Computed values

When FeLa₂BiO₆ [R-3] is calculated with DFT (PBE), the net magnetic moment μ is 0.5 Bohr magnetons per atom. When HfSi7C8 [P3m1] is calculated with DFT (PBEsol), the atomic volume is 11 Å3/atom. When Cs₂SrSiO₄ [P-3m1] is calculated with PW91, the atomic volume is 18 Å3/atom. We ran r2SCAN meta-GGA on Pb₅SnS₄Se₂ [C2/m] (uniaxial strain ε = -1.5% along [010]) and found that its calculated minimum vertical band gap is 0.483 eV.